Q: What does r2SCAN meta-GGA give for Zn2GeSiSbP3 (space group P1) (on the lattice of Zn2SnSiSbP3)?
A: The nearest-neighbor distance averaged over all atoms is 2.381 Å and the average distance from the Ge site to its 4 nearest neighbors is 2.463 Å.

Task: estimate the r2SCAN meta-GGA result for CdCuSb₂ (space group Amm2) (in the AuCuSb₂ lattice).
Answer: nearest-neighbor distance averaged over all atoms 2.681 Å and average distance from the Cd site to its 7 nearest neighbors 2.772 Å

Q: What does DFT (PBEsol) give for Y3Rh2Ag (space group P4/mmm) (+1.5% biaxial strain in the (001) plane, other dimensions held)?
A: The nearest-neighbor distance averaged over all atoms is 2.983 Å, the minimum first-shell distance around Y is 2.943 Å and the longest Y–neighbour distance in the first coordination sphere is 3.463 Å.

Q: What does r2SCAN meta-GGA give for Co2FeAl (space group Fm-3m) (-3% biaxial strain in the (001) plane, other dimensions held)?
A: The nearest-neighbor distance averaged over all atoms is 2.402 Å, the minimum first-shell distance around Al is 2.402 Å and the longest Al–neighbour distance in the first coordination sphere is 2.402 Å.